When diffusion of the pair of substitutional Mn and a vacancy on Si sites in bulk tetragonal MoSi2 is calculated with RPBE (remark: the same calculation in r2SCAN missed its lab check), the E$_m$ is 0.68 eV.

When bismuth on a lattice site complexed with a silicon self-interstitial (Bi$_{\mathrm{Si}}$–Si$_{\mathrm{i}}$) in Si (silicon) (total magnetic moment 0 μB for q = +1 and 1 μB for q = 0, metastable configuration at q = +1) is calculated with r2SCAN + one-dimensional multiphonon theory with HSE06 coupling (remark: it has rearranged away from the named sites; other routes probably dominate; such values missed their lab check badly, and real capture can be far faster), the direct multiphonon-emission cross section for valence-band hole capture at 300 K, q = 0 is 2.2e-17 cm².

When the aqueous cleavage of the Ti-N bond of Ti(OH)3-NHTi(OH)3 (a cluster model of the oxidised surface of a nitride of Ti) by acetic acid (3 further explicit waters, etchant at 1 mol/L, a path on which the metal first binds the new group) is calculated with LC-ωPBE-D3(BJ)/SMD//B3LYP-D4 (remark: this method missed its lab check; includes the metal's uptake of water; the metal may hold too few waters; forms with a further bridge, which can be much lower, were left out), the ΔG of the reactant complex vs. separated reactants (25 °C) is -37.7 kJ mol⁻¹, the relative Gibbs energy of TS1 (Ti-O formation, 25 °C, separated reactants taken as zero) is -13.6 kJ mol⁻¹, the Gibbs energy with respect to the infinitely separated reactants of the intermediate with the bond intact and a new group other than water coordinated to the metal at 25 °C is -44.1 kJ mol⁻¹ and the relative free energy of the product complex (PC) at 25 °C, with the sum of the isolated reactants set to zero is -92.3 kJ mol⁻¹.

We ran r2SCAN with HSE06 band edges on a potassium-on-zinc substitution in zinc-blende ZnSe (F-43m, cubic) (in the growth that favours it most, with chemical potentials relative to the elements of -2.18 eV for K and -1.56 eV for Zn) (remark: not converged with the cell's size; not checked against measurements) and found that its formation energy E$_f$ of the defect with charge +1 for a Fermi level at the top of the valence band is 2.18 eV, its formation energy E$_f$ of the defect with charge -1 for a Fermi level at the top of the valence band is 3.21 eV and its midgap formation energy is 1.99 eV.

We ran DD-PBE0 on HSE06 geometries on ruthenium on a lattice site (RuGe) in Ge (germanium) (at the measured lattice, charge -1, spin 1/2, about C3v symmetry, nucleus: Ru with 4 Ge at 2.34 to 2.37 Å, part of the defect and with the most spin) (remark: not checked against measurements; sensitive to the k-mesh; rough, as it's sensitive to the k-mesh) and found that its quadrupolar coupling constant of ruthenium-101 is -91.0 MHz.

When the reaction Mo(CH2CHCH2)Cp(CO)2* + O* → MoCp(CO)2* + CH2CH(CH2)O* on Mo(321) is calculated with rev-vdW-DF2 (remark: this method missed its lab check; an adsorbate's ring lies on the surface, and has nearly left its metal; the path may rise further; the barrier may be far too high, as the path may not begin at the reactant's lowest pose; only an estimate, as no saddle converged), the E$_a$ relative to separately adsorbed reactants is 1.79 eV.

When the reaction SiH3N(CH3)2* → SiH2N(CH3)2* + H* on Si-terminated PtSi(011) (axes b < a < c) precovered with 3.8 CH2CHCH2 per nm² (lateral cell area: 1.58 nm²) is calculated with rev-vdW-DF2, the breaking Si-H bond distance at the TS is 1.62 Å, the imaginary frequency of the transition state (magnitude, rigid slab) is 52 cm^-1, the q$_{Bader}$(ads) at the TS is 0.02 e and the E$_{ZPE}$(TS) − E$_{ZPE}$(IS) is 0.03 eV.

We ran rev-vdW-DF2 on Rh(CH$_2$CHCH$_2$)$_3$* → Rh(CH$_2$CHCH$_2$)$_2$(CH$_2$CHCH)* + H* on Rh(211) already carrying 7.9 × 10¹⁴ NH/cm² (lateral cell area: 1.78 nm²) (remark: this method missed its lab check on clean surfaces' barriers; the layer rearranges into a higher form than its reference, and a lower one may exist; the barrier may be too low, as DFT didn't follow the whole path) and found that its E$_{TS}$ relative to the gas-phase reactant is -0.59 eV.

When magnesium interstitial migration in TaN (tantalum nitride) (P$\bar{6}$m2, hexagonal) is calculated with DFT-r2SCAN (remark: not checked against measurements), the migration barrier within the (001) plane is 3.10 eV, the upper limit on the migration energy for diffusion in all three dimensions is 4.69 eV and the solution energy at the highest saddle point, relative to bulk Mg is 13.23 eV.

We ran DD-PBE0 on interstitial O in amorphous In-Zn oxide (In:Zn = 5:1) (at a site where it rests at charge 0 as a peroxide ion, with O bonded to In at 2.12 Å, In at 2.19 Å, and O bonded to In at 2.18 Å, In at 2.42 Å, Fermi level at the conduction band minimum, against ½O2) (remark: a learned potential made the glass; not checked against measurements, and a related check on crystals missed; one site in one model) and found that its charged-state formation energy (q = -2) is -0.44 eV.

When substitutional rhodium on the cadmium site (RhCd) in CdTe (cadmium telluride) is calculated with r2SCAN+rVV10 with HSE06 band edges (remark: spin-orbit coupling matters here, and is left out; less sure for a partly filled d or f shell; a charge may not be stable), the (+/2+) double donor level above the valence band is 0.02 eV and the (+/2+) double donor level below the conduction band is 1.55 eV.

We ran HSE06 ΔSCF on r2SCAN+rVV10 geometries on a C atom (bonded to 3 F and C; C-F 1.33 to 1.37 Å, C-C 1.53 Å) of intact adsorbed hexafluoroacetylacetone (enol) on bare (100) face of MgO (at a coverage of 0.71/nm²) (remark: not checked against measurements; at best metastable, as a reacted form is lower; a bond of the surface opens; less sure, as electrons probably drifted into a level that the hole pulls down) and found that its C 1s photoelectron binding-energy shift ΔE$_b$ measured from the C of a free hexafluoroacetylacetone (Hhfac) molecule that is bonded to 3 F and C at heavy-atom distances of 1.34, 1.34, 1.34 and 1.52 Å is -2.55 eV.

When substitutional sulfur on the nitrogen site complexed with substitutional titanium on the aluminum site (SN–TiAl) in AlN (aluminum nitride) (charge 0, spin 1, about C3v symmetry, nucleus: N with 4 Al at 1.93 to 1.94 Å and 1 Ti at 2.42 Å, 2.42 Å from the atom with the most spin) is calculated with DD-PBE0 on HSE06 geometries, the ¹⁴N isotropic hyperfine coupling constant is -1.06 MHz, the ¹⁴N anisotropic hyperfine constant b (A∥ = a + 2b) is -0.38 MHz, the quadrupolar coupling constant C$_Q$ for nitrogen-14 is 0.53 MHz and the atomic spin population (Voronoi partitioning) is 0.040 electrons.

When aqueous [Au(C10H13N2O8)(OH)]⁻ (square planar, singlet, ligand bound by 1 amine N and 2 carboxyl O, protonated at carboxyl O; ligand, in any protonation state: ethylenediaminetetraacetate) is calculated with ωB97M-V/SMD//B3LYP-D4 with 12 explicit outer waters, the net intrinsic atomic orbital charge of the outer-sphere water molecules is -0.42 e.

We ran r2SCAN with half a core hole on an O atom (of a hydroxyl; neighbours Ga at 1.87 Å (which has 4 O), Ga at 1.91 Å (4 O); H at 1.009 Å; 1.01 Å from the defect) at interstitial H (charge +1; as a hydroxyl; nearest metals Ga at 2.4 Å, Ga at 2.5 Å, Ga at 2.5 Å, Zn at 3.0 Å and Ga at 3.1 Å) in amorphous Ga-Zn mixed oxide with a molar Ga-to-Zn ratio of 5:1 (remark: such values missed their lab check; a learned potential made the glass) and found that its O K-edge absorption onset shift relative to the same atom without the defect is 2.22 eV and its O K-edge XANES centroid shift (same atom, with defect minus without) is 1.57 eV.

When HF$_2$⁻-induced splitting of Sc(OH)$_2$(H$_2$O)-OSc(OH)$_2$(H$_2$O) (Sc$_2$O$_3$ model cluster) at its Sc–O bond under aqueous conditions (3 additional explicit water molecules, 1 M etchant, pathway in which the metal first binds the incoming group) is calculated with r2SCAN-D4/SMD//B3LYP-D4 (remark: this method missed its lab check; includes the metal's uptake of water; the metal may hold too few waters; forms with a further bridge, which can be much lower, were left out), the relative free energy of the product complex (PC) at 25 °C, with the sum of the isolated reactants set to zero is -118.5 kJ mol⁻¹.